r²SCAN+rVV10 and r²SCAN run on InGa3Se4 (space group P6_3mc, No. 186) finished: average LO phonon energy = 29 meV
r²SCAN+rVV10 and r²SCAN run on K2TiS3 (space group C2/c) finished: average LO phonon energy = 33 meV